Compound & Case & Method & Remark & Result \\
\hline
CHCNC adsorbed on Ru(10-15) & - & optB88-vdW//rev-vdW-DF2 & the same calculation in rev-vdW-DF2 missed its lab check & formation energy (against CH4(g), NH3(g) and H2(g)) 3.97 eV \\
H adsorbed on the Si-terminated (112) surface of tetragonal MoSi$_2$ with 14.5 preadsorbed O atoms per nm² & 1.24 nm² cell & optB88-vdW//rev-vdW-DF2 & the same calculation in rev-vdW-DF2 missed its lab check on clean surfaces; the surface itself rearranges; the layer has a lower arrangement that the search missed; may include a further rebuilding of the surface & formation energy (against H2(g)) -0.68 eV; change in adsorption energy from the clean surface (positive if weaker) -0.14 eV \\